Formula  Space group  Case  Method  Remark  Result
Cu5Au2Pd4  C2/m, No. 12  (001) face, t_film = 11.6 Å  r2SCAN+SOC  -  WF 4.71 eV
Sc2BaAs2  I4/mmm, No. 139  -  r²SCAN  -  density of states N(E) averaged over approximately EF ± 0.2 eV 0.949 states/eV per atom
Ti2MgC  R-3m, No. 166  neutral magnesium on the titanium site, 28-atom cell, μi = μi(pure element)  PBEsol  -  formation energy E_f 1.88 eV
Ti3Bi  Pm-3n  -  PBEsol  -  density of states N(E) averaged over approximately EF ± 0.4 eV 1.495 states/eV per atom
NbLa3O7  Cmcm, No. 63  substitutional iridium impurity at the niobium site, sublattice concentration 1/4  PBE0  -  calculated energy gap between occupied and unoccupied states 2.094 eV; total magnetization of the cell 2 Bohr magnetons; maximum local spin moment 1.046 Bohr magnetons
Ba5Mg  P4/mmm  (110) surface, 12.3 Å film  AM05  -  density of states N(E) averaged over approximately EF ± 0.2 eV 1.142 states/eV per atom
Nb2Ti3CN4  C2/m, No. 12  -  PBEsol  -  enthalpy of formation -1.51 eV/atom
HCrO2  Cc  neutral O interstitial, 32-atom cell  r2SCAN+rVV10  -  total magnetization of the cell 0.000 Bohr magnetons; maximum local spin moment 2.538 Bohr magnetons
Ga3Sc9O2  P-3m1, No. 164  neutral gallium vacancy (site 2 of 2), 28-atom cell, μi = μi(pure element)  HSE06  doubtful: it includes the strain energy of another functional's geometry  formation energy E_f 3.12 eV
BaAu2SnSb  I-4m2  (100) surface, 9.4 Å film  r²SCAN  -  WF 3.69 eV
BeCN2  I-42d, No. 122  substitutional antimony impurity at the beryllium site, sublattice concentration 1/12  SevenNet-0 (machine-learned potential)  -  substitution energy E_sub 3.27 eV
ZnBeTe2  I-42d, No. 122  (110) face, t_film = 10.3 Å  TM  doubtful: it includes the strain energy of another functional's geometry  specific surface energy 0.44 J m⁻²
InCuY  P-62m, No. 189  -  HSE06  doubtful: it includes the strain energy of another functional's geometry  enthalpy of formation -0.52 eV/atom
PtRu2Nb  P4/mmm, No. 123  substitutional tantalum impurity at the niobium site, sublattice concentration 1/8  PET-MAD-S 1.6 (machine-learned potential)  -  substitution energy E_sub -0.25 eV
Zr5Se7O  R3m, No. 160  -  PBEsol  -  enthalpy of formation -1.62 eV/atom
Zr5Si4  P63/mcm, No. 193  -  GAM  -  density of states N(E) averaged over approximately EF ± 0.4 eV 0.517 states/eV per atom
Sr2AuN  P21/m  -  PBEsol  without LO-TO splitting  highest phonon wavenumber at q = 0 (without LO–TO splitting) 392 1/cm
Pb2SnS3  Pmmn  (010) surface, 12.4 Å film  HSE06  -  calculated band gap Eg 1.19 eV
Sc3Ba4O10  I4/mmm, No. 139  neutral scandium vacancy (site 2 of 2), 34-atom simulation cell  PBEsol  -  density of states N(E) averaged over approximately EF ± 0.4 eV 1.075 states/eV per atom
1:2 ordered perovskite Ta2CaBa3O9  -  substitutional tungsten impurity at the tantalum site, sublattice concentration 1/6  vdW-DF2  -  calculated widest band gap in the vicinity of the Fermi level 2.911 eV; calculated energy gap between occupied and unoccupied states 0.114 eV
ordered HfSe1.5Te0.5  Pm, No. 6  -  N12  -  calculated energy gap between occupied and unoccupied states 0.000 eV
Mo3TiS8  Pmm2, No. 25  neutral sulfur vacancy (site 1 of 4), 24-atom simulation cell  OFR2  -  density of states N(E) averaged over approximately EF ± 0.4 eV 0.226 states/eV per atom
Ba6TiO8  Fm-3m  -  HSE06  doubtful: two programs disagree under PBEsol  hole effective mass mh* harmonically averaged over directions 1.044 m₀
PdNiGe  P4/nmm  -  MGGAC  -  density of states N(E) averaged over approximately EF ± 0.4 eV 0.210 states/eV per atom